DFT-r2SCAN gives a 2D sheet of PbS (on the lattice of PbSe) an electron affinity of 2.88 eV.
r²SCAN+D3(BJ) predicts that a sheet of As2Sb2STe5 (remark: doubtful) has an electron affinity of 4.93 eV.
DFT-PBE predicts that a sheet of Al2NCl has an electron affinity of 2.87 eV.
PBE0@PBE gives a sheet of GeP (+0.5% biaxial strain in its plane) an electron affinity of 3.40 eV.
DFT-PBE predicts that a 2D sheet of ScTeCl (remark: doubtful) has an electron affinity of 3.84 eV.
DFT-PBEsol predicts that a sheet of WTe2 (+0.8% biaxial strain in its plane) has an electron affinity of 3.67 eV.
DFT-r2SCAN gives a 2D sheet of CrAsS$_4$ (remark: not the ground state) an electron affinity of 5.50 eV.
MS2 predicts that a 2D sheet of HfSSe has an electron affinity of 5.07 eV.
PBE+D3(BJ) gives a 2D sheet of InBiSb$_2$Te$_6$ (+2.4% biaxial strain in its plane) (remark: doubtful) an electron affinity of 4.59 eV.
DFT-PBEsol gives a sheet of CdGeSe2 (remark: doubtful) an electron affinity of 5.62 eV.
DFT-HSE06 gives a sheet of Ti2W2MoS10 an electron affinity of 6.04 eV.
DFT-PBE predicts that a 2D sheet of ordered W$_{0.5}$Mo$_{0.5}$Se$_2$ has an electron affinity of 3.61 eV.
r²SCAN+rVV10 gives a sheet of VOBr an electron affinity of 5.31 eV.
DFT (LDA) gives a 2D sheet of WTeSe an electron affinity of 3.58 eV.
DFT-HSE06 predicts that a 2D sheet of BiSbSe$_3$ has an electron affinity of 4.77 eV.
DFT-r2SCAN gives a sheet of HfZrSn2Se8 (on the lattice of HfZrSn2S8) an electron affinity of 5.07 eV.
rSCAN predicts that a 2D sheet of MoSSe (+1% biaxial strain in its plane) (remark: doubtful) has an electron affinity of 4.10 eV.
DFT-PBEsol gives a sheet of Ga2TeSe (remark: doubtful) an electron affinity of 4.44 eV.
HSE06@PBE predicts that a 2D sheet of MoSeTe (+1.2% biaxial strain in its plane) (remark: doubtful) has an electron affinity of 3.81 eV.
HSE06@PBE predicts that a 2D sheet of ordered Bi$_2$Se$_{0.5}$Te$_{2.5}$ (+3.6% uniaxial strain in its plane, at right angles to a shortest lattice vector) has an electron affinity of 4.55 eV.
DFT-r2SCAN predicts that a sheet of SbBiSeTe2 (remark: doubtful) has an electron affinity of 4.44 eV.
DFT-PBEsol predicts that a 2D sheet of ZrBr$_2$ has an electron affinity of 3.72 eV.
DFT-r2SCAN predicts that a two-dimensional crystal of In4TeSeS2 (remark: doubtful) has an electron affinity of 4.11 eV.
WC predicts that a 2D sheet of CrSBr (-2.4% uniaxial strain in its plane, at right angles to a shortest lattice vector) has an electron affinity of 5.29 eV.
WC gives a 2D sheet of SnO an electron affinity of 3.01 eV.
DFT-HSE06 predicts that a 2D sheet of TiHf$_2$S$_6$ has an electron affinity of 5.25 eV.
LAK predicts that a sheet of Sb2Se3 has an electron affinity of 3.99 eV.
DFT-HSE06 predicts that a 2D sheet of VOCl (remark: doubtful: this k-mesh is coarse for a metal) has an electron affinity of 4.70 eV.
DFT-HSE06 gives a 2D sheet of MoS$_2$ (-1.6% biaxial strain in its plane) an electron affinity of 3.82 eV.
DFT-PBEsol gives a sheet of HfSe2 (+0.8% biaxial strain in its plane) an electron affinity of 5.01 eV.
DFT-PBE gives a sheet of GeSSe an electron affinity of 5.68 eV.
DFT-PBEsol predicts that a sheet of ScSnSbSe4 (remark: doubtful) has an electron affinity of 4.05 eV.